Calculated properties

DFT-PBEsol gives Sc$_{6}$N$_{5}$ (scandium nitride) (C2/m, no. 12) a formation energy of -1.93 eV/atom. HSE06@PBE gives the (100) surface of Ga5P3As2 (C2) (17.5 Å film) an ionization energy of 5.09 eV. DFT-HSE06 gives the (110) facet of PbFe$_{2}$SnO$_{6}$ (lead iron tin oxide) (Pmn2$_{1}$, no. 31) (8.9-Å-thick slab) (remark: not the ground state) a net magnetic moment of 0.90 μB/atom. HSE12 gives the (11$\bar{2}$0) In$_{4}$AlAs$_{3}$Sb$_{2}$ surface (R3m, no. 160) (4.4-Å-thick slab) a computed smallest direct gap of 2.397 eV. DFT-PBEsol gives intermetallic AgCu$_{8}$In$_{3}$ (P3m1, no. 156) a density of states within about 0.4 eV of the Fermi level of 0.312 states/eV per atom. PBEsol+D3 predicts that the (110) LiSb$_{3}$O$_{4}$Cl$_{2}$ surface (Amm2, no. 38) (5.6-Å-thick slab) (remark: doubtful: the cell's symmetry or starting geometry may have kept it from a lower structure) has an ionization energy of 5.08 eV. DFT-PBEsol gives a neutral native Ti interstitial in Ti$_{4}$N$_{3}$ (titanium nitride) (Cmmm, no. 65) (N-rich environment, 28 atoms per supercell) a formation energy of 10.11 eV. HISS gives the (11$\bar{2}$0) facet of MgZn$_{2}$N$_{2}$ (magnesium zinc nitride) (P$\bar{3}$m1, no. 164) (8.3-Å-thick slab) a computed band gap of 1.69 eV.